DFT results

tetragonal Nb3B2 (100)/tetragonal HfSiO4 (100) interface
functional: r²SCAN+rVV10
shortest nearest-neighbour distance across the interface: 2.20 Å
interfacial dipole: 0.04 eV

orthorhombic Ta3N5 (001)/cubic AlSb (110) interface
functional: r²SCAN+rVV10
work of separation per unit area: 0.87 J/m^2
shortest nearest-neighbour distance across the interface: 1.89 Å
interfacial dipole: -1.30 eV